First-principles data

HSE06+D3(BJ) predicts that an O vacancy with added 2 H near the interface of amorphous Al2O3 on SnO(001) (2.7 Å into the SnO from interface 1) (remark: one site in one model; shallow levels aren't counted; the passivant doesn't stay bonded at the defect; includes a wider rearrangement of the stack) has a stable charge across the gap of SnO of 3 e.